Simulation summary

With DFT (r2SCAN), we obtain for LuAl$_{2}$N$_{3}$ (space group Imm2) a lowest optical-branch frequency at the BZ center (negative for an imaginary mode) of 162.8 1/cm, a one-third of the trace of the high-frequency dielectric tensor of 5.150 and a mean long-wavelength refractive index of 2.269.